Calculated properties

v2-sregTM predicts that the (110) facet of tetragonal RhPt2Al3 intermetallic (P4/mmm, #123) (10.3-Å-thick slab) has a density of states within about 0.2 eV of the Fermi level of 0.312 states/eV per atom.
rVV10 predicts that TiMoReS6 (Cm) has a density of states within about 0.2 eV of the Fermi level of 0.203 states/eV per atom.
r2SCAN+SOC gives hexagonal zirconium niobium ruthenium carbide ZrNbRuC (P-6m2, #187) a density of states within about 0.2 eV of the Fermi level of 0.583 states/eV per atom.
v2-sregTM predicts that the (001) surface of Sr5Ca2 (C2/c) (10.6 Å film) has a density of states within about 0.2 eV of the Fermi level of 1.515 states/eV per atom.
MS-PBEl predicts that the (100) surface of BaPd2SnSb (P4/nmm) (7.0 Å film) has a density of states within about 0.2 eV of the Fermi level of 0.639 states/eV per atom.
BLYP gives the (110) facet of cubic MgSc2Zn intermetallic (Fm-3m, #225) (4.8-Å-thick slab) a density of states within about 0.2 eV of the Fermi level of 1.092 states/eV per atom.
r2SCAN+rVV10 gives orthorhombic SrPdNiAl5 intermetallic (Imm2, #44) a density of states within about 0.2 eV of the Fermi level of 0.310 states/eV per atom.
r2SCAN+D3(BJ)-ATM predicts that the (10-10) facet of hexagonal Y3PtIn3Sn2 intermetallic (P-62m, #189) (6.5-Å-thick slab) has a density of states within about 0.2 eV of the Fermi level of 0.421 states/eV per atom.